First-principles data

Calculations on bis(ethylcyclopentadienyl)ruthenium adsorbed on a full inhibitor layer of pyrrole (bound by pyrrole → C4H4N* + ½ H2; 4.0 per nm²) on Cu(111) (clean surface) (lateral cell area: 1.48 nm²) with r2SCAN+rVV10 yield a nearest-neighbour distance from the molecule's H to inhibitor N of 2.52 angstrom, a z(Ru, precursor) − z(top heavy atom, undisturbed layer) of 2.0 angstrom and a net Bader charge on the adsorbed molecule of 0.04 e.